First-principles data

Calculations on 4H-silicon carbide(101̄0) in P6₃mc, No. 186 (hydrogen-terminated film, 8.0 Å thick) with DFT-PBEsol yield an ionization potential of 5.01 eV. Calculations on tin dioxide(0001) in P3₂21, No. 154 (8.5-Å-thick slab) with SCAN yield an ionization potential of 7.90 eV. In the lab, SnO2 (P42/mnm) shows an ionisation energy of 7.9 eV (valence band maximum relative to vacuum). With vdW-DF2, we obtain for SnMgSSe(112̄0) in R3m, No. 160 (7.8-Å-thick slab) an ionization potential of 4.77 eV. Calculations on the (001) surface of PtSnS in P213 (9.2 Å film) with DFT-PBE yield an ionization potential of 5.18 eV. With HSE06@PBE, we obtain for magnesium germanium nitride(112̄0) in R3m, No. 160 (6.4-Å-thick slab) an ionization potential of 5.94 eV. With PBEsol+D3, we obtain for wurtzite indium arsenide(101̄0) (14.9-Å-thick slab) an ionization potential of 4.81 eV. When InAs (F-43m) is measured, the ionisation energy is 5.31 eV (photothreshold). Calculations on wurtzite zinc oxide(112̄0) (8.2-Å-thick slab) with DFT-PBE yield an ionization potential of 6.08 eV. Experimentally, ZnO (P63mc) has an ionisation energy of 7.92 eV. Calculations on the (110) surface of rock-salt BaS in Fm-3m (17.8 Å film) with WC yield an ionization potential of 3.80 eV. Experimentally, BaS (cubic, Fm-3m) has an ionisation energy of 4.9 eV (298 K, photoelectric threshold). With DFT (LDA), we obtain for ordered Mg₀.₅Zn₀.₅Te(112̄0) in R3m, No. 160 (4.4-Å-thick slab) an ionization potential of 5.88 eV. With PBE0@PBE, we obtain for hexagonal cadmium telluride(112̄0) (13.8-Å-thick slab) an ionization potential of 6.15 eV. Experimentally, CdTe (F-43m) has an ionisation energy of 5.7 eV. Calculations on alpha-LiSiNO(100) (5.2-Å-thick slab) with DFT-PBE yield an ionization potential of 5.83 eV. With HSE06@PBE, we obtain for the (11-20) surface of CsSbF6 in R-3 (7.6 Å film) an ionization potential of 11.35 eV. Calculations on zircon-type yttrium orthovanadate(110) (7.5-Å-thick slab) with LDA+U yield an ionization potential of 7.58 eV. Calculations on theta-alumina(100) (22.9-Å-thick slab) with HSE06@PBE yield an ionization potential of 8.15 eV. Calculations on MnCdTe₂(112̄0) in P3m1, No. 156 (6.8-Å-thick slab) with DFT-PBEsol (remark: not the ground state) yield an ionization potential of 4.85 eV. With DFT-r2SCAN, we obtain for a sheet of GaS an ionization potential of 6.46 eV. Calculations on a sheet of GeBi2Te4 in R-3m (1 layer) with DFT (LDA) yield an ionization potential of 5.32 eV. With r2SCAN+D3(BJ)-ATM, we obtain for the (010) surface of TaNbO5 in P21/m (3.8 Å film) an ionization potential of 7.06 eV. With DFT-r2SCAN, we obtain for ordered InP₀.₈As₀.₂(100) in I4̄m2, No. 119 (4.2-Å-thick slab) an ionization potential of 5.50 eV. Calculations on vacancy-ordered double perovskite cesium hexabromostannate(111) in Fm3̄m, No. 225 (12.5-Å-thick slab) with HSE06@PBE yield an ionization potential of 7.08 eV. With DFT-r2SCAN, we obtain for the (110) surface of SnSiO4 in C2221 (15.3 Å film) an ionization potential of 8.67 eV. With WC, we obtain for the (11-20) surface of PbMgSe2 in R-3m (4.1 Å film) an ionization potential of 5.30 eV. With DFT-HSE06, we obtain for the (010) surface of InGa2PSb2 in Imm2 (8.6 Å film) an ionization potential of 4.79 eV. With DFT-PBE, we obtain for GaB₂As₃(100) in Imm2, No. 44 (7.2-Å-thick slab) an ionization potential of 5.03 eV. Calculations on wurtzite gallium nitride(101̄0) in P6₃mc, No. 186 (5.5-Å-thick slab) with vdW-DF2 yield an ionization potential of 5.95 eV. Measurements on GaN (P63mc) find an ionisation energy of 7.5 eV (p-type; sum of electron affinity and band gap). Calculations on calcium nitride chloride(112̄0) in R3̄m, No. 166 (7.2-Å-thick slab) with DFT-PBE yield an ionization potential of 2.27 eV. Calculations on GaIn₂N₃(112̄0) in P3m1, No. 156 (5.1-Å-thick slab) with DFT-PBE yield an ionization potential of 5.09 eV. With PBE0@PBE, we obtain for the (10-10) surface of wurtzite GaAs in P63mc (3.5 Å film) an ionization potential of 6.03 eV. When GaAs (F-43m) is measured, the ionisation energy is 5.5 eV (photoemission threshold). With DFT-r2SCAN, we obtain for ordered Cd₀.₅Zn₀.₅Te(112̄0) in P3m1, No. 156 (6.6-Å-thick slab) an ionization potential of 5.70 eV. Calculations on a sheet of arsenic trisulfide in P2₁/c, No. 14 (1 monolayer) with DFT-PBEsol yield an ionization potential of 5.86 eV. With DFT-PBE, we obtain for a sheet of HfSSe in P3m1, No. 156 (1 monolayer) (remark: doubtful) an ionization potential of 5.71 eV. With DFT (LDA), we obtain for ordered Cd₀.₅Zn₀.₅O(112̄0) in R3m, No. 160 (8.3-Å-thick slab) an ionization potential of 5.96 eV.